Computed values

Compound & Case & Method & e²qQ/h for ²⁵Mg [MHz] & ∫(ρ↑ − ρ↓) dV over the atom's Voronoi cell [electrons] \\
\hline
rock salt magnesium oxide & Na_Mg–N_O pair, charge 0, spin 1, about C2v symmetry, nucleus: Mg with 5 O at 1.99 to 2.09 Å and 1 N at 2.19 Å, 2.19 Å from the atom with the most spin & r2SCAN on HSE06 geometries & 1.73 & 0.025 \\